Calculated properties

Compound & System & Theory & Remark & Energy of the activated complex relative to the reactant in the gas phase [eV] \\
\hline
reaction Ir(cod)(Cp)* → Ir(cod)* + (Cp)* on Ir(111) precovered with 7.4 O per nm² & 1.61 nm² cell, cod: 1,5-cyclooctadiene & optB88-vdW//rev-vdW-DF2 & the same calculation in rev-vdW-DF2 missed its lab check on clean surfaces' barriers; any barrier to entering the layer is left out; DFT didn't follow the whole path & -0.08 \\
elementary step NH$_{3}$* → NH$_{2}$* + H* on Cl-covered Mo(321) with 7.2 preadsorbed Cl atoms per nm² & cell cross-section 1.11 nm^2 & rev-vdW-DF2 & this method missed its lab check on clean surfaces' barriers; any barrier to entering the layer is left out & -0.17 \\
reaction Rh(C2H4)2(Cp)* → Rh(C2H4)2* + (Cp)* on Rh(111) precovered with 5.1 O per nm² & cell cross-section 1.57 nm^2 & RPBE//rev-vdW-DF2 & any barrier to entering the layer is left out; only an estimate, as no saddle converged & 1.49 \\
AlH(CH$_{3}$)$_{2}$(ads) → AlH(CH$_{3}$)(ads) + CH$_{3}$(ads) on Al$_{3}$Ta(110) (Al termination, Br precoverage 7.2 nm⁻²) & cell cross-section 1.4 nm^2 & RPBE//rev-vdW-DF2 & the layer has a lower arrangement that the search missed; the surface itself rearranges; counts from the reactant's rearranged layer; the top may be too high, as its layer is in a higher form than the reactant's; may include a further rebuilding of the surface; any barrier to entering the layer is left out & 0.69 \\
dissociation of adsorbed AlH(CH$_{3}$)$_{2}$ into adsorbed Al(CH$_{3}$)$_{2}$ and H on Al/Sc-terminated Al$_{3}$Sc(111) with 5.2 preadsorbed I atoms per nm² & cell cross-section 1.16 nm^2 & rev-vdW-DF2 & this method missed its lab check on clean surfaces' barriers; any barrier to entering the layer is left out & -1.08 \\
dissociation of adsorbed SiBrI$_{3}$ into adsorbed SiBrI$_{2}$ and I on Si/Ti-terminated C54 TiSi$_{2}$(131) (a < b < c setting) & - & RPBE//rev-vdW-DF2 & it probably has a faster way to split; an earlier saddle may be higher; a reactant or product has no intact minimum; further bonds break past the saddle & -1.31 \\
the reaction Ni(EtCp)2* → Ni(cyclo[C(CHCH3)CHCHCHCH])(EtCp)* + H* on Ni/Si-terminated NiSi(111) precovered with 3.9 CH3 per nm² & 1.54 nm² cell & RPBE//rev-vdW-DF2 & any barrier to entering the layer is left out & 1.21 \\
dissociation of Co(CO)$_{3}$(NO)* into Co(CO)$_{3}$* and NO* on the Co/Si-terminated CoSi(100) surface precovered with 13.7 Si atoms per nm² & cell cross-section 1.17 nm^2 & r2SCAN+rVV10//rev-vdW-DF2 & the same calculation in rev-vdW-DF2 missed its lab check on clean surfaces' barriers; the surface itself rearranges; the slab's lower magnetic state isn't used & -1.55 \\
dissociation of adsorbed NH$_{3}$ into adsorbed NH$_{2}$ and H on CH$_{2}$CHCH$_{2}$-precovered Ru(0001) (2.9 CH$_{2}$CHCH$_{2}$ per nm²) & cell cross-section 1.02 nm^2 & RPBE//rev-vdW-DF2 & any barrier to entering the layer is left out & 1.12 \\
surface reaction SiH$_{2}$I$_{2}$_ad → SiHI$_{2}$_ad + H_ad on Si-terminated TaSi$_{2}$(10$\bar{1}$2) in the presence of 9.2 coadsorbed Cl per nm² & cell cross-section 1.53 nm^2 & optB88-vdW//rev-vdW-DF2 & the same calculation in rev-vdW-DF2 missed its lab check on clean surfaces' barriers; the layer has a lower arrangement that the search missed; the surface itself rearranges; counts from the reactant's rearranged layer; the top may be too high, as its layer is in a higher form than the reactant's; may include a further rebuilding of the surface; the layer is metastable & 1.52 \\
the reaction SiH3CH3* → CH3* + SiH3* on Si-terminated NbSi2(10-12) precovered with 7.8 CH3 per nm² & 1.53 nm² cell & rev-vdW-DF2 & this method missed its lab check on clean surfaces' barriers; the barrier may be far too high, as the path may not begin at the reactant's lowest pose; the surface itself rearranges; the layer rearranges into a higher form than its reference, and a lower one may exist; may include a further rebuilding of the surface; only an estimate, as no saddle converged & 1.20 \\
the reaction SiH3CH3* → CH3* + SiH3* on Si-terminated tetragonal MoSi2(112) precovered with 16.9 F per nm² & 1.24 nm² cell & rev-vdW-DF2 & this method missed its lab check on clean surfaces' barriers; the layer has a lower arrangement that the search missed; the surface itself rearranges; the layer rearranges into a higher form than its reference, and a lower one may exist; may include a further rebuilding of the surface & 3.28 \\